DFT results

DFT (r2SCAN) run on VOCl (Pmmn), sheet, 1 layer finished: CBM depth below vacuum = 5.43 eV
HSE03 run on Pb2SeTe (R-3m), (11-20) surface, 8.8 Å film finished: CBM depth below vacuum = 3.68 eV
HSE06+D3(BJ) run on AgP2 (P21/c), (001)-oriented surface, t_film = 10.7 Å (remark: doubtful: the step to a band edge, which was taken from another method's bands, may not hold here) finished: CBM depth below vacuum = 5.05 eV
HSE06@PBE run on BN, (110)-oriented film, film thickness ~9 Å finished: CBM depth below vacuum = 3.81 eV
DFT-PBE run on Cd2ZnS3 (C2), (100) surface, 12.0 Å film finished: CBM depth below vacuum = 4.00 eV
DFT-PBEsol run on ordered ZnS0.5Se0.5 (Pmc21), (010)-oriented surface, t_film = 6.7 Å finished: CBM depth below vacuum = 3.77 eV
MS2 run on SiGe (Pmma), (001) surface, 5.5 Å film, hydrogen-capped finished: CBM depth below vacuum = 3.19 eV
HSE06@PBE run on Pd3P2S8 (P-3m1), isolated sheet, layer number N = 1 finished: CBM depth below vacuum = 4.38 eV
DFT (r2SCAN) run on ordered Mo0.5W0.5SSe, isolated sheet (remark: doubtful) finished: CBM depth below vacuum = 4.30 eV
DFT (LDA) run on wurtzite InAs, (11-20)-oriented surface, t_film = 6.4 Å finished: CBM depth below vacuum = 4.50 eV [measured: InAs (zincblende, F-43m): electron affinity = 4.9 eV (298 K)]
DFT-PBEsol run on BaTeS2 (P-421m), (100)-oriented surface, t_film = 10.8 Å finished: CBM depth below vacuum = 4.11 eV
MS2 run on Cd2HgS2Se (P3m1), (11-20) surface, 4.3 Å film finished: CBM depth below vacuum = 4.03 eV
DFT-PBEsol run on TiO2(B), (100)-oriented surface, t_film = 11.8 Å finished: CBM depth below vacuum = 4.76 eV [measured: TiO2 (phase not stated): electron affinity = 3.9 eV]
HSE06@PBE run on α-quartz GeO2, (0001)-oriented surface, t_film = 9.5 Å finished: CBM depth below vacuum = 4.20 eV
DFT (LDA) run on SiC (P-6m2), isolated sheet, layer number N = 1 finished: CBM depth below vacuum = 2.75 eV [measured: SiC (phase not stated): electron affinity = 4 eV]
DFT (LDA) run on ordered SnS0.5Se0.5 (Pmc21), isolated sheet, 3 monolayers (remark: doubtful) finished: CBM depth below vacuum = 3.76 eV